| compound | symmetry | case | theory | remark | result |
|---|---|---|---|---|---|
| BiSb$_{3}$STe$_{5}$ | No. 6 | +1.2% [001] uniaxial strain | r2SCAN+D3(BJ) | - | longest distance from Bi to its first shell of neighbours 3.144 Å; mean transverse strain -0.226 % |
| Ba2SrIn2As4 | C2/m | - | rev-vdW-DF2 | doubtful: it includes the strain energy of another functional's geometry | formation energy -0.84 eV per atom |
| W$_{3}$Ta | No. 129 | - | r2SCAN | - | volume 16.3 Å³ per atom |
| AgCsPo | No. 129 | +1% equibiaxial strain in (001) | r2SCAN+SOC | - | energy relative to the unstrained cell 0.583 meV/atom; mean in-plane stress, positive in tension 0.256 GPa |
| InCuTiZr | No. 99 | - | RPA@r2SCAN | doubtful: it includes the strain energy of another functional's geometry | formation energy -0.17 eV per atom |
| Rh3Sn | P63/mmc | - | PBEsol+DMFT | - | largest lasting moment of a d shell in the paramagnet 0.085 μB; largest instantaneous moment of a d shell 1.239 μB; mass enhancement of the quasiparticles 1.178 |
| CsKAgSb | P21/m | -1.2% biaxial strain in the (001) plane | PBEsol | without LO-TO splitting | highest zone-center phonon 197 cm⁻¹ |
| MgCaNa$_{2}$As$_{2}$ | No. 115 | - | PBEsol | - | formation energy -0.67 eV per atom |